| compound | system | functional | remark | log10 of the rate constant of the reaction from the adsorbed state in s⁻¹ (250 °C) |
|---|---|---|---|---|
| β-Si3N4(0001) with 6.0 OH and 6.0 NH per nm² | reaction O-H* + Ru(chd)(CO)3 → O-Ru(CO)3(chd·H)* (Ru(chd)(CO)3 = tricarbonyl(1,3-cyclohexadiene)ruthenium), 1.50 nm² cell, gas at 10 Pa | transition-state theory on ωB97M-V//r2SCAN+rVV10 | r2SCAN+rVV10 missed its lab check on sticking probabilities; a lower path may exist; the slab has a lower form; with estimated vibrations | 1.6 |
| amorphous WO3 with 4.1 OH per nm² (a model of tungsten's native oxide), carrying the product of O-H* + MoO2Cl2 → O-MoO2Cl* + HCl | reaction MoO2Cl* + H2 → MoHOCl(OH)*, 10 Pa gas pressure, 1.46 nm² cell | transition-state theory on optB88-vdW//r2SCAN+rVV10 | not checked against measurements; one patch of a glass that a learned potential made; the precursor's own reaction is doubtful; with estimated vibrations | -8.0 |
| pristine W(110) | reaction Hf(OiPr)4 → Hf(OiPr)3* + OiPr* (Hf(OiPr)4 = tetraisopropoxohafnium) at a full inhibitor layer of butanethiol (bound by BuSH → C4H9* + S* + ½ H2; 2.7 per nm²), less one molecule per cell,, 10 Pa gas pressure, 1.48 nm² cell | transition-state theory on optB88-vdW//r2SCAN+rVV10 | not checked against measurements; a higher saddle may lie on the way; an unconfirmed saddle; the inhibitors move aside, over an unknown barrier; with estimated vibrations | 4.9 |
| amorphous HfO₂ surface bearing 6.7 OH groups per nm² | reaction O-H* + Hf(MeCp)2Me(OMe) → O-Hf(MeCp)2(OMe)* + CH4 (Hf(MeCp)2Me(OMe) = methoxo(methyl)bis(methylcyclopentadienyl)hafnium) at a full inhibitor layer of trimethoxy(propyl)silane (bound by Si(nPr)(OMe)3 + H* → SiC5H13O2* + CH4O; 2.5 per nm²), less one molecule per cell,, 10 Pa gas pressure, 1.19 nm² cell | transition-state theory on ωB97M-V//r2SCAN+rVV10 | not checked against measurements; a spectator ligand has slipped on or left its metal; one patch of a glass that a learned potential made; with estimated vibrations | -10.2 |
| amorphous Al₂O₃ surface bearing 7.2 OH groups per nm² | reaction GaCl3 → GaCl2* + Cl*, 10 Pa gas pressure, 1.11 nm² cell | transition-state theory on HSE06-D3(BJ)//r2SCAN+rVV10 | r2SCAN+rVV10 missed its lab check on sticking probabilities; a higher saddle may lie on the way; includes a surface proton's move; one patch of a glass that a learned potential made; other bonds change too; the slab has a lower form | 7.3 |
| pristine Ru(0001) | reaction [S]* + Hf(NMe2)4 → NMe2* + [S]Hf(NMe2)3* (Hf(NMe2)4 = tetrakis(dimethylamido)hafnium) at a full inhibitor layer of benzenethiol (bound by PhSH → C6H5* + S* + ½ H2; 1.9 per nm²), 10 Pa gas pressure, 1.57 nm² cell | transition-state theory on rev-vdW-DF2//r2SCAN+rVV10 | not checked against measurements; from a constrained structure, not a true saddle; with estimated vibrations | -6.5 |
| pristine TiN(100) | reaction RuCp2 → C10H9Ru* + H* (by C-H scission, with the H going to the surface's N; RuCp2 = bis(cyclopentadienyl)ruthenium) at a full inhibitor layer of aniline (bound by aniline → C6H6N* + ½ H2; 4.5 per nm²), less one molecule per cell,, 10 Pa gas pressure, 1.78 nm² cell | transition-state theory on rev-vdW-DF2//r2SCAN+rVV10 | not checked against measurements; with estimated vibrations | -10.0 |
| amorphous SiO₂ surface bearing 4.1 OH groups per nm² | reaction O-H* + RuO4 → O-RuO3(OH)* at a full inhibitor layer of 1,2,4-triazole (bound by triazole + OH* → C2H2N3* + H2O; 3.4 per nm²), 10 Pa gas pressure, 1.45 nm² cell | transition-state theory on rev-vdW-DF2//r2SCAN+rVV10 | not checked against measurements; an unconfirmed saddle; one patch of a glass that a learned potential made; the slab has a lower form; with estimated vibrations | -2.7 |
| Si(100)-(2×1), with one H on each dimer atom | reaction Si-H* + EtOH → Si-OEt* + H2 (EtOH = ethanol), 1.18 nm² cell, gas at 10 Pa | transition-state theory on rev-vdW-DF2//r2SCAN+rVV10 | this method missed its lab check on sticking probabilities; with estimated vibrations | -0.1 |
| amorphous TiO₂ surface bearing 4.1 OH groups per nm² | reaction O-[C6H11]* + HfCl4 → O-HfCl3* + [C6H11]Cl at a full inhibitor layer of 3-hexyne (bound by hexyne + H* → C6H11*; 2.7 per nm²), 10 Pa gas pressure, 1.46 nm² cell | transition-state theory on rev-vdW-DF2//r2SCAN+rVV10 | not checked against measurements; an unconfirmed saddle; one patch of a glass that a learned potential made; with estimated vibrations | -6.3 |
| Cu₂O(100) with a bridging OH density of 5.6 nm⁻², as a model of the native oxide on Cu | reaction Hf(NEtMe)4 → Hf(NEtMe)3* + NEtMe* (with further changes of bonds; Hf(NEtMe)4 = tetrakis(ethylmethylamido)hafnium), 10 Pa gas pressure, 1.43 nm² cell | transition-state theory on optB88-vdW//r2SCAN+rVV10 | r2SCAN+rVV10 missed its lab check on sticking probabilities; a higher saddle may lie on the way; an unconfirmed saddle; from a constrained structure, not a true saddle; with estimated vibrations | 7.4 |
| wurtzite CoO(0001) with 5.7 bridging OH per nm² (a model of cobalt's native oxide) | reaction [C4H9S]* + Ru(EtCp)2 → EtCp* + [C4H9S]Ru(EtCp) (Ru(EtCp)2 = bis(ethylcyclopentadienyl)ruthenium) at a full inhibitor layer of butanethiol (bound by BuSH + OH* → C4H9S* + H2O; 5.7 per nm²), less one molecule per cell,, 1.40 nm² cell, gas at 10 Pa | transition-state theory on optB88-vdW//r2SCAN+rVV10 | not checked against measurements; from a constrained structure, not a true saddle; its electronic state is in doubt; this method nearly closes the oxide's gap; with estimated vibrations | -46.5 |
| amorphous Ta2O5 with 4.7 OH per nm² | reaction Ru(tmm)(CO)3 → Ru(tmm)(CO)2* + CO (Ru(tmm)(CO)3 = tricarbonyl(trimethylenemethane)ruthenium) at a full inhibitor layer of acetic acid (bound by AcOH + OH* → C2H3O2* + H2O; 3.9 per nm²), less one molecule per cell,, 1.27 nm² cell, gas at 10 Pa | transition-state theory on optB88-vdW//r2SCAN+rVV10 | not checked against measurements; from a constrained structure, not a true saddle; one patch of a glass that a learned potential made; the slab has a lower form; with estimated vibrations | -5.8 |